When the (1-10) surface of Cu5GaSi2Se8 in P1 is calculated with r2SCAN, the surface energy γ is 0.3 J m-2.
When MgZnAl₄As₄Te₂ in Pmc2₁, #26 is calculated with HSE06, the calculated energy gap is 2.4 eV.
We ran r2SCAN on K₂NaRuO₅ in P3₁, #144 and found that its largest local moment is 0.43 μB, its saturation magnetisation μ_0M_s is 0.00 T and its energy of the lowest non-ferromagnetic order relative to the ferromagnetic state is -3 meV per magnetic atom.
We ran r2SCAN on NaAlGe in R-3m, #166 and found that its bulk modulus B0 is 37 GPa.